Calculated properties

| crystal | symmetry | case | method | remark | result |
|---|---|---|---|---|---|
| carbon | Fd$\bar{3}$m | N–As defect pair (N$_{C}$–As$_{C}$), in its lowest form at each charge | hybrid DFT (HSE06) | the pair may not be bound | transition level above the valence band top at a hydrostatic volume change of -1.5% (+2/+1) 2.428 eV; transition level above the valence band top at a hydrostatic volume change of +1.5% (+2/+1) 2.283 eV; transition level above the valence band top at -2% biaxial strain in the (001) plane in the most favourable orientation (+2/+1) 2.165 eV; transition level above the valence band top at +2% biaxial strain in the (001) plane in the most favourable orientation (+2/+1) 1.832 eV; transition level above the valence band top at -1% strain under uniaxial stress along [110] in the most favourable orientation (+2/+1) 2.287 eV; transition level above the valence band top at +1% strain under uniaxial stress along [110] in the most favourable orientation (+2/+1) 2.141 eV |
| gas-phase reaction H2O + SiH(OSiH3)3 → H2 + Si(OH)(OSiH3)3 | - | second reactant: a molecular model of a hydride; surface modeled: silica | ωB97M-V//ωB97X-D3(BJ) | not checked against measurements | reaction enthalpy at 298 K -106.8 kJ/mol; Gibbs energy of reaction at 100 °C and 1 bar -101.9 kJ/mol; Gibbs energy of reaction at 200 °C and 1 bar -100.6 kJ/mol; Gibbs energy of reaction at 300 °C and 1 bar -99.5 kJ/mol; Gibbs energy of reaction at 400 °C and 1 bar -98.7 kJ/mol |
| zinc-blende InP | F-43m | Ir on In's site, net spin 0 μB at charge +2 and 1 μB at charge +1 | DD-r2SCAN | such values missed their lab check | emission width at 0 K (electron capture at charge +2) 0.14 eV; emission width at 0 K (hole capture at charge +1) 0.13 eV |
| tantalum disilicide | P6$_2$22 | Na on the Si site | PBEsol on r2SCAN geometries | not checked against measurements | solution energy (against bulk Na and bulk Si) 3.39 eV |